[DD-PBE0 on HSE06 geometries] Si, carbon–gold complex (Cᵢ–Au_Si), charge 0, spin 3/2, about Cs symmetry, nucleus: Si with 3 Si at 2.34 to 2.35 Å and 1 Au at 2.49 Å, 5.06 Å from the atom with the most spin, mean of 2 alike (remark: a state with opposed spins is lower; the ground state is unsure): Voronoi spin population of the atom = 0.245 electrons